Simulation summary

With SevenNet-l3i5 (machine-learned potential), we obtain for LiAlSn2O6 (R3, rhombohedral) a formation energy per atom of -1.99 eV/atom.

With LDA, we obtain for PbCd4Te5 (C2/m, monoclinic) a formation energy per atom of -0.25 eV/atom.

With r²SCAN, we obtain for Hf4ZrNbN6 (P3m1) a formation energy per atom of -1.86 eV/atom.

Calculations on Sr2TiSnO6 (C2/m, monoclinic) with GGA-PBE yield a formation energy per atom of -2.68 eV/atom.

Calculations on TaAlN (P4/nmm, tetragonal) with GGA-PBE yield a formation energy per atom of -0.58 eV/atom.

With r²SCAN, we obtain for YLuO3 (P-3m1) (remark: doubtful: it includes the strain energy of another functional's geometry) a formation energy per atom of -3.93 eV/atom.

Calculations on Sc2PbSe4 (Pnma, orthorhombic) with GGA-PBE yield a formation energy per atom of -1.36 eV/atom.

With GGA-PBEsol, we obtain for AgSi2 (I4/mcm, tetragonal) a formation energy per atom of 0.44 eV/atom.

With rev-vdW-DF2, we obtain for LiAgF2 (I4_1/amd, tetragonal) (remark: doubtful: it includes the strain energy of another functional's geometry) a formation energy per atom of -1.90 eV/atom.

With GGA-PBE, we obtain for PtNiCu (P3m1, trigonal) a formation energy per atom of -0.03 eV/atom.

Calculations on CrMoC2 (R-3m) with LDA (remark: doubtful: it includes the strain energy of another functional's geometry) yield a formation energy per atom of 0.12 eV/atom.

Calculations on Mn2TiVO6 (P-1, triclinic) with PBE+U yield a formation energy per atom of -2.59 eV/atom.

With r²SCAN, we obtain for TaCu (R-3m, rhombohedral) a formation energy per atom of 0.31 eV/atom.

Calculations on NiAg (P4/mmm, tetragonal) with LDA yield a formation energy per atom of 0.32 eV/atom.

Calculations on AuSn2Bi2 (C222, orthorhombic) with r²SCAN yield a formation energy per atom of 0.10 eV/atom.

Calculations on NbHfSi2 (Pmmn, orthorhombic) with PET-OMAD-S (machine-learned potential) yield a formation energy per atom of -0.51 eV/atom.

Calculations on Fe5Pt2 (C2/m) with GGA-PBE (remark: doubtful: it includes the strain energy of another functional's geometry) yield a formation energy per atom of -0.01 eV/atom.

Calculations on LiYTa (P6_3/mmc, hexagonal) with GGA-PBE yield a formation energy per atom of 0.44 eV/atom.

Calculations on Nd6Ni2Si3 (Pm) with GGA-PBE yield a formation energy per atom of -0.49 eV/atom.

Calculations on InVC2 (P6_3mc, hexagonal) with GGA-PBE yield a formation energy per atom of 0.64 eV/atom.

Calculations on ordered W0.25Mo0.75Se1.75Te0.25 (P3m1, trigonal) with PBE+D3(BJ) yield a formation energy per atom of -0.58 eV/atom.

With PET-MAD-S 1.6 (machine-learned potential), we obtain for Zr4Ta3N7 (C2/m, monoclinic) a formation energy per atom of -1.54 eV/atom.

With GGA-PBE, we obtain for LaFe9Ga4B (I4/mcm) a formation energy per atom of -0.21 eV/atom.

Calculations on wurtzite AlP with r²SCAN (remark: doubtful: it includes the strain energy of another functional's geometry) yield a formation energy per atom of -0.75 eV/atom. In the lab, AlP (F-43m) shows a formation enthalpy of -39.3 kcal/mol (298 K).

With LAK, we obtain for HfMoO5 (I4mm, tetragonal) (remark: doubtful: it includes the strain energy of another functional's geometry) a formation energy per atom of -2.74 eV/atom.

With r²SCAN, we obtain for Ag2CdTiO4 (P-3m1, trigonal) (remark: doubtful: it includes the strain energy of another functional's geometry) a formation energy per atom of -1.34 eV/atom.

With GGA-PBEsol, we obtain for NaLi2F3 (P2/m, monoclinic) a formation energy per atom of -2.81 eV/atom.

Calculations on FeCoSi4 (Fd-3m, cubic) with r²SCAN yield a formation energy per atom of -0.24 eV/atom.

With r²SCAN, we obtain for Cd3SSe2 (P3m1, trigonal) (remark: doubtful: it includes the strain energy of another functional's geometry) a formation energy per atom of -0.76 eV/atom.

Calculations on AgCuRu2 (Pmmm, orthorhombic) with GGA-PBEsol yield a formation energy per atom of 0.54 eV/atom.

With GGA-PBEsol, we obtain for SrFeSnBi (I4/mmm, tetragonal) a formation energy per atom of -0.15 eV/atom.

With GGA-PBE, we obtain for SrAl2B2O7 (R32, rhombohedral) (remark: doubtful: it includes the strain energy of another functional's geometry) a formation energy per atom of -2.81 eV/atom.